When the (010) surface plane of monoclinic La2Mn2CGe2 [C2/m] (4.1 Å film) is calculated with HISS, the net magnetic moment is 1.2 μB per atom.

When the (001) surface plane of orthorhombic Nb6Mo5Co [Immm] (6.7 Å film) is calculated with r2SCAN, the net magnetic moment is 0.2 μB per atom.

When orthorhombic FeCo5 [Cmmm] is calculated with PBEsol, the net magnetic moment is 1.8 μB per atom.

When the (010) surface plane of orthorhombic PtNiCu3 [Imm2] (5.3 Å film) is calculated with PBEsol, the net magnetic moment is 0.1 μB per atom.